{"formula": "AgMg2GaTe4", "sg": "I-4", "xc": "r²SCAN+rVV10", "formation energy per atom [eV atom⁻¹]": -0.64}
{"formula": "SiP", "sg": "R3m", "xc": "DFT (r2SCAN)", "formation energy per atom [eV atom⁻¹]": -0.18, "measured": "SiP (Cmc21): formation enthalpy -15 kcal/mol"}